Calculated properties

- theta-TaN, substitutional Au impurity at the Ta site: PBEsol (remark: not checked against measurements) ΔE^f (hydrostatic, ΔV/V_0 = -1.5%) 111 meV, ΔE^f (hydrostatic, ΔV/V_0 = +1.5%) -114 meV, strain-induced change in formation energy, (001) biaxial strain of -2% 380 meV, strain-induced change in formation energy, (001) biaxial strain of +2% -429 meV, ΔE_f at -1% strain under uniaxial stress along [100] 79 meV, ΔE_f at +1% strain under uniaxial stress along [100] -64 meV
- hexagonal GaN, interstitial Ni, lowest formation energy configuration for each q: HSE06 (remark: not checked against measurements) E_f(strained) − E_f(unstrained) for q = +2 at E_F = E_VBM, hydrostatic ΔV/V_0 = -1.5% 185 meV, E_f(strained) − E_f(unstrained) for q = +2 at E_F = E_VBM, hydrostatic ΔV/V_0 = +1.5% -179 meV, formation energy at -2% (001) biaxial strain relative to the unstrained crystal, charge state +2, Fermi level at the valence band maximum 607 meV, formation energy at +2% (001) biaxial strain relative to the unstrained crystal, charge state +2, Fermi level at the valence band maximum -285 meV, E_form(ε = -1%) − E_form(ε = 0), uniaxial σ ∥ [100], q = +2, E_F = E_V, lowest-energy orientation 173 meV, E_form(ε = +1%) − E_form(ε = 0), uniaxial σ ∥ [100], q = +2, E_F = E_V, lowest-energy orientation -27 meV
- rutile GeO₂, F-vacancy pair (F(O)–V(Ge)), lowest formation energy configuration for each q: HSE06 (remark: not checked against measurements) E_f(strained) − E_f(unstrained) for q = -3 at E_F = E_VBM, hydrostatic ΔV/V_0 = -1.5% 178 meV, E_f(strained) − E_f(unstrained) for q = -3 at E_F = E_VBM, hydrostatic ΔV/V_0 = +1.5% -193 meV, formation energy at -2% (001) biaxial strain relative to the unstrained crystal, charge state -3, Fermi level at the valence band maximum 452 meV, formation energy at +2% (001) biaxial strain relative to the unstrained crystal, charge state -3, Fermi level at the valence band maximum -502 meV, E_form(ε = -1%) − E_form(ε = 0), uniaxial σ ∥ [100], q = -3, E_F = E_V, lowest-energy orientation 83 meV, E_form(ε = +1%) − E_form(ε = 0), uniaxial σ ∥ [100], q = -3, E_F = E_V, lowest-energy orientation -53 meV
- InGaZnO₄ [P2/m], Hf-Li pair (Hf(In)–Li(Zn)), ordered cations, ground-state configuration in each charge state: HSE06 (remark: not checked against measurements) formation energy relative to the unstrained crystal at -1.5% hydrostatic volume strain, defect charge 0 -70 meV, formation energy relative to the unstrained crystal at +1.5% hydrostatic volume strain, defect charge 0 58 meV, strain-induced shift in formation energy under -2% in-plane biaxial strain on (001), charge state q = 0 -20 meV, strain-induced shift in formation energy under +2% in-plane biaxial strain on (001), charge state q = 0 -8 meV, change in defect formation energy at -1% strain under uniaxial stress along [100], charge state 0 12 meV, change in defect formation energy at +1% strain under uniaxial stress along [100], charge state 0 -14 meV
- monoclinic ZrO₂ [P2₁/c], interstitial H, lowest formation energy configuration for each q: HSE06 (remark: not checked against measurements) E_f(strained) − E_f(unstrained) for q = -1 at E_F = E_VBM, hydrostatic ΔV/V_0 = -1.5% 67 meV, E_f(strained) − E_f(unstrained) for q = -1 at E_F = E_VBM, hydrostatic ΔV/V_0 = +1.5% -44 meV, formation energy at +2% (001) biaxial strain relative to the unstrained crystal, charge state -1, Fermi level at the valence band maximum -176 meV, ΔE_f (q = -1, E_F = E_VBM) at -1% strain under uniaxial stress along [100] 80 meV, ΔE_f (q = -1, E_F = E_VBM) at +1% strain under uniaxial stress along [100] -75 meV
- wurtzite AlN [P63mc], C on N's site next to Ti on Al's site, in its lowest form at each charge: HSE06 (remark: not checked against measurements) formation energy relative to the unstrained crystal at -1.5% hydrostatic volume strain, defect charge 0 116 meV, formation energy relative to the unstrained crystal at +1.5% hydrostatic volume strain, defect charge 0 -112 meV, strain-induced shift in formation energy under -2% in-plane biaxial strain on (001), charge state q = 0 360 meV, strain-induced shift in formation energy under +2% in-plane biaxial strain on (001), charge state q = 0 -351 meV, strain-induced shift in formation energy for the lowest-energy defect orientation, uniaxial stress along [100], -1% strain, q = 0 62 meV, strain-induced shift in formation energy for the lowest-energy defect orientation, uniaxial stress along [100], +1% strain, q = 0 -64 meV
- HfSiO4 [I41/amd], vacancy of O next to a vacancy of O, in its lowest form at each charge: HSE06 (remark: not checked against measurements) E_f(strained) − E_f(unstrained) for q = +4 at E_F = E_VBM, hydrostatic ΔV/V_0 = -1.5% 115 meV, E_f(strained) − E_f(unstrained) for q = +4 at E_F = E_VBM, hydrostatic ΔV/V_0 = +1.5% -128 meV, formation energy at -2% (001) biaxial strain relative to the unstrained crystal, charge state +4, Fermi level at the valence band maximum 169 meV, formation energy at +2% (001) biaxial strain relative to the unstrained crystal, charge state +4, Fermi level at the valence band maximum -242 meV, E_form(ε = -1%) − E_form(ε = 0), uniaxial σ ∥ [100], q = +4, E_F = E_V, lowest-energy orientation 52 meV, E_form(ε = +1%) − E_form(ε = 0), uniaxial σ ∥ [100], q = +4, E_F = E_V, lowest-energy orientation -69 meV
- hcp Co [P63/mmc], Mg on Co's site: RPBE (remark: this method missed its lab check) ΔE^f (hydrostatic, ΔV/V_0 = -1.5%) 94 meV, ΔE^f (hydrostatic, ΔV/V_0 = +1.5%) -95 meV, strain-induced change in formation energy, (001) biaxial strain of -2% 155 meV, strain-induced change in formation energy, (001) biaxial strain of +2% -172 meV, ΔE_f at -1% strain under uniaxial stress along [100] 20 meV, ΔE_f at +1% strain under uniaxial stress along [100] -25 meV